At the rev-vdW-DF2 level, a neutral platinum vacancy in PtTe (space group No. 166) (28-atom supercell) shows a mean outward shift of the defect site's first shell of neighbours of -0.272 Å and a largest shift of a host atom of 0.376 Å.
According to PBEsol, a (11-20) film of MgSiAs2 (about 10 Å thick (on the ordered crystal's own axes)) has a lattice constant a of 6.835 Å, a lattice constant b of 6.963 Å, a mean distance to the nearest neighbour of 2.364 Å and a height between the outermost atoms of 9.137 Å.